DFT results

WC (space group P-6m2), WC-type crystal, [-12-10] shear loading on (10-11), cell otherwise free to relax / r2SCAN (remark: this method missed its lab check) / ideal shear strength (first peak of the true stress) 37.9 GPa / ratio of the ideal strength to the shear modulus 0.138
BeSe (space group F-43m), shear plane (111), shear direction [11-2], remaining stresses zero / RPBE (remark: the same calculation in r2SCAN missed its lab check; another distortion may set in much earlier) / ideal shear strength (first peak of the true stress) 8.83 GPa
InP (space group F-43m), ordered alloy with Ge on 1 of 8 In sites, neutral In7GeP8 cell of symmetry F-43m, in shear on (111) along [11-2], other stresses relaxed / r2SCAN (remark: not checked against measurements; earlier instabilities weren't tested) / ideal shear strength (first peak of the true stress) 3.89 GPa / engineering shear strain at the peak stress 38.5 % / change in the ideal shear strength from the pure host's -18.3 %